First-principles data

crystal & system & functional & remark & electric quadrupole coupling constant C_Q of the O-17 nucleus [MHz] & quadrupole asymmetry parameter η \\
\hline
amorphous InGaZnO4 & O atom (bonded to 1 In and 2 Ga; 3.91 Å from the defect) at an O vacancy holding two H (charge 0; as two H on metals; the missing O was bonded to 2 Ga and 1 Zn; nearest metals Ga at 1.7 Å, Ga at 1.9 Å, Zn at 2.0 Å, Zn at 3.8 Å and In at 3.9 Å) & r2SCAN meta-GGA & such values missed their lab check; a learned potential made the glass & 5.00 & 0.52 \\